Simulation summary

a Ta2Co/Ge(001) Schottky junction was studied in r2SCAN, where its interfacial energy equals 0.79 J/m^2.

Within r2SCAN, a Cr3Si/CdZnTe2(110) Schottky junction is found to have an interfacial energy of 2.23 J/m^2.

Within r2SCAN, a V3B2/Si(111) Schottky junction is found to have an interfacial energy of 1.44 J/m^2.

Within r2SCAN, a LaGe/3C-SiC(001) Schottky junction is found to have an interfacial energy of 1.60 J/m^2.